Computed values

| Crystal | Symmetry | Case | Functional | Remark | E_vac − EF [eV] |
|---|---|---|---|---|---|
| Ti2Au | No. 139 | (001) facet, film thickness 11.1 Å | PBEsol | - | 4.17 |
| Sr2Pd2Ga | C2/c | (010) surface, 11.9 Å film | HSE06 | - | 2.93 |
| Ni6GeTe2 | I4mm | (100) surface, 3.7 Å film | HSE06 | - | 4.67 |
| Ir6Al2B | No. 225 | (111) facet, film thickness 13.6 Å | vdW-DF-cx | - | 5.12 |
| Ba2Pt6SiAs | No. 166 | (11-20) facet, film thickness 10.0 Å | PBEsol | - | 4.37 |
| SrMnSi | No. 129 | (100) facet, film thickness 7.9 Å | PBEsol | - | 2.86 |
| InSe2 | - | neutral point defect V_{Se} (next to 3 In) in a sheet, 24-atom host supercell | PBEsol | doubtful | 5.90 |
| PtV2S6 | - | point defect W_{V} in a sheet, 1 out of 6 | HSE06 | doubtful | 5.37 |